Crystal	Symmetry	Case	Method	Result
Pt	-	+1% biaxial strain in the (110) plane, other dimensions held	r2SCAN	mean distance to the closest neighbouring atom 2.786 Å; min. Pt–1NN distance 2.786 Å; distance from platinum to the furthest atom in its first coordination sphere 2.814 Å
In4AlP4As	Imm2	on the lattice of In4AlP4Sb	r2SCAN	mean distance to the closest neighbouring atom 2.555 Å; mean As-site bond distance (CN = 4) 2.647 Å